## reaction Rh(EtCp)(chd)* → Rh(chd)* + (EtCp)* on Rh(211), chd: 1,3-cyclohexadiene
rev-vdW-DF2 results
remark: this method missed its lab check; an adsorbate's ring lies on the surface, and has nearly left its metal; DFT didn't follow the whole path; the saddle is mainly another motion than the bond's breaking
E$_a$ from the adsorbed reactant: 0.17 eV

## bare AlN(10-10), C atom (bonded to 2 F and C) of intact adsorbed hexafluorobutadiene, coverage 1.08 per nm²
r2SCAN ΔSCF on r2SCAN+rVV10 geometries results
remark: not checked against measurements; at best metastable, as a reacted form is lower; less sure, as electrons probably drifted into a level that the hole pulls down
ΔE$_B$(C 1s) relative to C coordinated by 2 F and one C in C$_4$F$_6$ gas: -1.39 eV
final-state contribution to the C 1s core-level shift relative to C bonded to 2 F and C in gas-phase C$_4$F$_6$: -1.33 eV

## bare MgO(100), N atom (bonded to 2 C and Zr, and to Mg of the surface; N-C 1.46 Å, N-Zr 2.09 Å, N-surface Mg 2.45 Å) of intact adsorbed Zr(NMe2)4, coverage 0.71 per nm²
PBEsol ΔSCF on r2SCAN+rVV10 geometries results
remark: not checked against measurements
N 1s XPS chemical shift referenced to nitrogen bonded to 2 C and Zr in gaseous tetrakis(dimethylamido)zirconium(IV): -0.16 eV

## a single Pt adatom on Si(111), with one H on each top Si atom
transition-state theory on PBEsol with r2SCAN+rVV10's prefactor results
remark: the same calculation in r2SCAN+rVV10 missed its lab check on barriers; it lies within the top layers, so is no ordinary adatom; the saddle lies beneath the surface
per-path rate constant for hopping in the lowest-barrier direction at 25 °C: 5.2e+07 s⁻¹
per-path rate constant for hopping in the lowest-barrier direction at 100 °C: 4.8e+08 s⁻¹
per-path rate constant for hopping in the lowest-barrier direction at 250 °C: 5.9e+09 s⁻¹
per-path rate constant for hopping in the lowest-barrier direction at 400 °C: 2.4e+10 s⁻¹

## cubic GaAs, interstitial Pt atom, charge +1, spin 1/2, about C1 symmetry, nucleus: As with 4 Ga at 2.46 to 2.54 Å and 1 Pt at 2.62 Å, 4.28 Å from the atom with the most spin
PBEsol on HSE06 geometries results
eQV_zz/h at the ⁷⁵As nucleus: 59.8 MHz
net unpaired spin inside the atomic Voronoi polyhedron: 0.041 electrons

## regular Si-O bond near the interface of HfO2/nitrided SiO2 on Si(001), 1.4 Å into the amorphous SiO2 from interface 2, the first interface of SiO2 with HfO2, total charge 0, reaction: Si-O + H2 → Si-H + H-O
r2SCAN + harmonic transition-state theory results
remark: one path at one site in one model; an end point may not be fully relaxed; only H's modes are counted, with one too many at the saddle; no tunnelling; not checked against measurements
hydrogen-to-deuterium isotope effect on the backward reaction rate at 125 °C: 2.1
hydrogen-to-deuterium isotope effect on the backward reaction rate at 400 °C: 1.5

## baddeleyite-type HfO$_2$, Y–Lu defect pair ($\mathrm{Y_{Hf}}$–$\mathrm{Lu_{Hf}}$), charge -1, spin 1/2, about C1 symmetry, nucleus: Hf with 7 O at 2.05 to 2.21 Å, 2.1 Å from the atom with the most spin
HSE results
remark: this charge is never the stable one
net unpaired spin inside the atomic Voronoi polyhedron: -0.016 electrons
site-projected net spin of s character (PAW sphere): -0.001 electrons
N$_p$↑ − N$_p$↓ in the atom's PAW sphere: -0.001 electrons
d-orbital spin population in the atom's PAW sphere: -0.017 electrons

## amorphous oxide with a metal composition of In:Ga:Zn = 1:1:4, O atom (bonded to 2 In and 2 Zn; 2.98 Å from the defect) at an O vacancy holding two H (charge +2; as one H on metal and a hydroxyl; the missing O was bonded to 2 In and 2 Zn; nearest metals In at 1.9 Å, Zn at 2.1 Å, Zn at 2.2 Å, Ga at 3.1 Å and In at 3.2 Å)
HSE06 on r2SCAN geometries results
remark: such values missed their lab check; a learned potential made the glass
oxygen-17 quadrupolar coupling C_Q: -3.75 MHz